DFT results

Calculations on a Co dopant on a C site (CoC) in 4H-SiC (4H phase, Co displaced from the quasi-cubic C site into an interstitial-vacancy-like geometry, -1 charge state, without phonon-electron scattering, isotropic average) with r²SCAN + T-matrix and Boltzmann transport (remark: this method missed its lab check on dopants that give free carriers; the defect's scattering is probably a little low) yield a κ_ph (T = 300 K, n_def = 1 × 10¹⁷ cm⁻³) of 426 W m⁻¹ K⁻¹, a lattice component of the thermal conductivity at 300 K with 1 × 10¹⁸ defects per cm³ of 404 W m⁻¹ K⁻¹, a lattice heat conductivity for 1 × 10¹⁹ defects per cubic centimeter at 300 K of 302 W m⁻¹ K⁻¹ and a phonon thermal conductivity at 300 K and a defect density of 1 × 10²⁰ cm⁻³ of 147 W m⁻¹ K⁻¹.